compound	symmetry	system	theory	remark	result
diamond cubic Si	-	Zr_i, in its lowest form at each charge	hybrid DFT (HSE06)	the spin is unsure	hydrostatic strain-induced shift in formation energy for charge state q = +2 at ΔV/V = -1.5%, with EF at the valence band maximum 168 meV; hydrostatic strain-induced shift in formation energy for charge state q = +2 at ΔV/V = +1.5%, with EF at the valence band maximum -160 meV; ΔEf at -2% biaxial strain in the (001) plane, lowest-energy defect orientation, q = +2, EF = E_VBM 454 meV; ΔEf at +2% biaxial strain in the (001) plane, lowest-energy defect orientation, q = +2, EF = E_VBM 54 meV; change in defect formation energy at -1% strain under uniaxial stress along [110] for charge state +2, most favorable orientation, Fermi level at the VBM 205 meV; change in defect formation energy at +1% strain under uniaxial stress along [110] for charge state +2, most favorable orientation, Fermi level at the VBM 6 meV
monoclinic HfO2	P21/c	W on Hf's site next to interstitial O, in its lowest form at each charge	hybrid DFT (HSE06)	the supercell may bias an open shell's anisotropy; not checked against measurements	hydrostatic strain-induced shift in formation energy for charge state q = -1 at ΔV/V = -1.5%, with EF at the valence band maximum -58 meV; hydrostatic strain-induced shift in formation energy for charge state q = -1 at ΔV/V = +1.5%, with EF at the valence band maximum 87 meV; strain-induced shift in formation energy under -2% in-plane biaxial strain on (001), q = -1, EF = E_VBM -201 meV; strain-induced shift in formation energy under +2% in-plane biaxial strain on (001), q = -1, EF = E_VBM 246 meV; ΔE^f (q = -1, EF = Ev, σ ∥ [100], ε = -1%) -64 meV; ΔE^f (q = -1, EF = Ev, σ ∥ [100], ε = +1%) 74 meV
4H-SiC	P63mc	P on C's site next to a vacancy of Si, in its lowest form at each charge	hybrid DFT (HSE06)	not checked against measurements	hydrostatic strain-induced shift in formation energy for charge state q = -3 at ΔV/V = -1.5%, with EF at the valence band maximum 202 meV; hydrostatic strain-induced shift in formation energy for charge state q = -3 at ΔV/V = +1.5%, with EF at the valence band maximum -217 meV; strain-induced shift in formation energy under -2% in-plane biaxial strain on (001), q = -3, EF = E_VBM 395 meV; strain-induced shift in formation energy under +2% in-plane biaxial strain on (001), q = -3, EF = E_VBM -1085 meV; ΔE^f (q = -3, EF = Ev, σ ∥ [100], ε = -1%) -68 meV; ΔE^f (q = -3, EF = Ev, σ ∥ [100], ε = +1%) -264 meV